{"compound": "InNiTi", "space_group": "P-62m", "method": "DFT-PBEsol", "electronic density of states near the Fermi level (within about 0.4 eV) [states/eV per atom]": 0.731, "Voigt–Reuss–Hill shear modulus [GPa]": 51.42, "Hill-averaged Young's modulus [GPa]": 137.4, "elastic constant C11 [GPa]": 209.2, "elastic constant C12 [GPa]": 114.1, "elastic constant C13 [GPa]": 123.1}
{"compound": "ZnNi2Pd", "space_group": "P4/mmm", "method": "MACE-MPA-0 (machine-learned potential)", "elastic constant C44 [GPa]": 89.39, "Poisson's ratio (Hill)": 0.320, "longitudinal sound velocity v_l (polycrystalline) [km s⁻¹]": 4.960, "polycrystalline shear wave velocity [km s⁻¹]": 2.554, "Debye temperature from elastic constants [K]": 364.6}
{"compound": "Ta2W4Ti", "space_group": "R-3m", "method": "PET-OMat-S (machine-learned potential)", "elastic constant C44 [GPa]": 69.11, "Poisson's ratio (Hill)": 0.371, "longitudinal sound velocity v_l (polycrystalline) [km s⁻¹]": 4.399, "polycrystalline shear wave velocity [km s⁻¹]": 1.993, "Debye temperature from elastic constants [K]": 261.8}
{"compound": "PbSi3C6", "space_group": "Cm", "system": "at 10 GPa", "method": "DFT-PBEsol", "electronic density of states near the Fermi level (within about 0.2 eV) [states/eV per atom]": 0.184}